Computed values

When Sn_Si–Cr_i in diamond cubic silicon (Fd-3m) (charge +1, spin 5/2, about C2v symmetry, nucleus: Cr with 9 Si at 2.48 to 2.78 Å and 1 Sn at 2.84 Å, part of the defect and with the most spin) is calculated with DD-PBE0 on HSE06 geometries (remark: not checked against measurements), the chromium-53 nuclear quadrupole coupling constant (NQCC) is 1.48 MHz.